First-principles data

| crystal | symmetry | system | theory | remark | result | measured |
|---|---|---|---|---|---|---|
| tetragonal BaCdAsF | P4/nmm, No. 129 | at the lattice parameters of BaCdPF | PBEsol | - | mean NN distance 2.672 angstrom; mean distance d_avg of the 4 nearest atoms from the As site 2.743 angstrom | - |
| magnetite (Fe3O4) | Fd-3m | +1.6% biaxial strain in the (001) plane, other dimensions held | PBEsol | - | mean NN distance 1.924 angstrom; smallest first-neighbour distance of oxygen 1.878 angstrom; maximum distance from O to its first-shell neighbors 2.060 angstrom | - |
| tetragonal NaLaTi₂O₆ | P4/mmm, No. 123 | uniaxial strain ∥ [110]: +1.6%, transverse dimensions constant | PBEsol | - | mean NN distance 2.085 angstrom; smallest first-neighbour distance of sodium 2.723 angstrom; maximum distance from Na to its first-shell neighbors 2.853 angstrom | - |
| YLuO3 | R-3c | - | PBEsol | doubtful | mean NN distance 2.156 angstrom | - |
| monoclinic ZrTiSiGe | Pm, No. 6 | uniaxial strain ∥ [010]: +1.6%, transverse dimensions constant | PBEsol | - | mean NN distance 2.577 angstrom; smallest first-neighbour distance of titanium 2.581 angstrom; maximum distance from Ti to its first-shell neighbors 2.902 angstrom | - |
| cubic LiIn | Fd-3m, No. 227 | - | PBEsol | - | mean NN distance 2.935 angstrom; a 6.778 angstrom; mean distance d_avg of the 8 nearest atoms from the In site 2.935 angstrom | a = 6.792 Å (Zintl phase) |
| orthorhombic CrZrN₂Cl | F222, No. 22 | at the lattice parameters of VZrN₂Cl | PBEsol | - | mean NN distance 2.041 angstrom; mean distance d_avg of the 2 nearest atoms from the Cr site 1.858 angstrom | - |
| orthorhombic Sn₃GeO₈ | Immm, No. 71 | +1.5% (100) biaxial strain, out-of-plane dimension fixed | r²SCAN | - | mean NN distance 1.984 angstrom; smallest first-neighbour distance of germanium 1.921 angstrom; maximum distance from Ge to its first-shell neighbors 2.006 angstrom | - |
| cubic LiAg₃Cl₄ | P-43m, No. 215 | -3% (001) biaxial strain, out-of-plane dimension fixed | PBE | - | mean NN distance 2.426 angstrom; smallest first-neighbour distance of chlorine 2.338 angstrom; maximum distance from Cl to its first-shell neighbors 2.574 angstrom | - |
| rhombohedral CdCO₃ | R-3c, No. 167 | at the lattice parameters of FeCO₃ | r²SCAN | - | mean NN distance 1.441 angstrom; mean distance d_avg of the 6 nearest atoms from the Cd site 2.141 angstrom | - |
| monoclinic ZrWS₄ | Pc, No. 7 | at the lattice parameters of ZrWSe₄ | r²SCAN | - | mean NN distance 2.435 angstrom; average S-site bond length (first coordination sphere) 2.812 angstrom | - |
| FeSe | - | isolated sheet | PBE | doubtful | mean NN distance 2.311 angstrom; thickness between the outermost atoms 2.793 angstrom; a 3.683 angstrom; mean distance d_avg of the 4 nearest atoms from the Se site 2.311 angstrom | - |
| AgCuCl2 | P3m1 | +2.4% biaxial strain in the (0001) plane, other dimensions held | PBE | - | mean NN distance 2.428 angstrom; smallest first-neighbour distance of chlorine 2.337 angstrom; maximum distance from Cl to its first-shell neighbors 2.599 angstrom | - |
| tetragonal Zn₃As₂ | P4₂/nmc, No. 137 | at the lattice parameters of Zn₃P₂ | PBE | - | mean NN distance 2.411 angstrom; average As-site bond length (first coordination sphere) 2.460 angstrom | - |
| CrNbS2Se2 | P3m1 | on the lattice of CrVS2Se2 | rev-vdW-DF2 | doubtful | mean NN distance 2.413 angstrom; mean distance d_avg of the 6 nearest atoms from the Nb site 2.501 angstrom | - |
| tetragonal Pt₃Fe₃Co₂ | P-4m2, No. 115 | at the lattice parameters of Mn₃Fe₃Co₂ | PBEsol | - | mean NN distance 2.396 angstrom; mean distance d_avg of the 8 nearest atoms from the Pt site 2.443 angstrom | - |
| YBiTa2O4S4 | - | sheet | PBEsol | - | mean NN distance 2.198 angstrom; thickness between the outermost atoms 2.568 angstrom; a 6.802 angstrom; unit-cell edge length b 12.57 angstrom; mean distance d_avg of the 3 nearest atoms from the Y site 2.338 angstrom | - |
| monoclinic AuCo₂BiO₄ | C2/m, No. 12 | -3% (001) biaxial strain, out-of-plane dimension fixed | PBEsol | - | mean NN distance 1.979 angstrom; smallest first-neighbour distance of bismuth 2.263 angstrom; maximum distance from Bi to its first-shell neighbors 2.263 angstrom | - |
| monoclinic GeCSi₆ | Pm, No. 6 | -4.5% (001) biaxial strain, out-of-plane dimension fixed | PBE | - | mean NN distance 2.105 angstrom; smallest first-neighbour distance of germanium 2.039 angstrom; maximum distance from Ge to its first-shell neighbors 2.039 angstrom | - |
| cubic Li₃Hg | Pm-3m, No. 221 | at the lattice parameters of Ag₃Hg | PBEsol | - | mean NN distance 2.920 angstrom; mean distance d_avg of the 12 nearest atoms from the Li site 2.920 angstrom | - |
| tetragonal AlCu | P4/nmm, No. 129 | at the lattice parameters of NiCu | PBE | - | mean NN distance 2.471 angstrom; mean distance d_avg of the 12 nearest atoms from the Al site 2.561 angstrom | - |
| SnO2 | P42/mnm | on the lattice of IrO2 | PBEsol | - | mean NN distance 1.934 angstrom; mean distance d_avg of the 6 nearest atoms from the Sn site 1.975 angstrom | - |
| GaS | R3m | on the lattice of GaSe | PBE+D3(BJ) | - | mean NN distance 2.402 angstrom; mean distance d_avg of the 3 nearest atoms from the S site 2.402 angstrom | - |
| Bi₂Te₃ | - | isolated sheet | PBEsol | - | mean NN distance 3.076 angstrom; thickness between the outermost atoms 7.496 angstrom; a 4.342 angstrom; mean distance d_avg of the 6 nearest atoms from the Bi site 3.132 angstrom | - |